Calculated properties

formula & system & theory & remark & (0/-1) charge transition level above the VBM of In$_{0.5}$Ga$_{0.5}$As [eV] & (0/-2) charge transition level above the VBM of In$_{0.5}$Ga$_{0.5}$As [eV] \\
\hline
Ga-on-As substitution close to the Al$_2$O$_3$/In$_{0.5}$Ga$_{0.5}$As(001) interface, In$_{0.5}$Ga$_{0.5}$As cation-terminated & 0.7 Å into the In0.5Ga0.5As from interface 2, the lower cation-terminated (001) face of In0.5Ga0.5As against Al2O3, at a site bonded to 2 Ga + 2 In & r2SCAN & one site in one model; one charge is only metastable; includes a wider rearrangement of the stack; not converged with the cell's size; its depth differs with its charge; the same calculation in HSE06 missed its lab check & 0.81 & 0.68 \\